Computed values

Crystal & Space group & Method & Formation energy [eV per atom] \\
\hline
Nb$_3$Mo$_{18}$Tc$_4$S$_{47}$ & P3, trigonal & r2SCAN+rVV10 & -0.95 \\
LuAu$_3$O$_6$ & C2/m, monoclinic & r2SCAN & -1.04 \\
KCu$_3$Ni$_3$In(P$_2$O$_7$)$_4$ & P2, monoclinic & r2SCAN+U & -2.09 \\
RbTh2P3 & P-3m1 & r2SCAN+rVV10 & -1.34 \\